Computed values

- Na2Cd3Se4 in P-43m: PET-OMat-S (machine-learned potential) B0 32 GPa